First-principles data

[HSE06+SOC] GaInSe2Te2Zn (C2): undoped Seebeck coefficient with scattering by density of states (900 K) = -694 μV/K
[HSE06+SOC] β-arsenic(III) telluride: undoped Seebeck coefficient with scattering by density of states (300 K) = -435 μV/K, undoped Seebeck coefficient with scattering by density of states (600 K) = -209 μV/K, undoped Seebeck coefficient with scattering by density of states (900 K) = -139 μV/K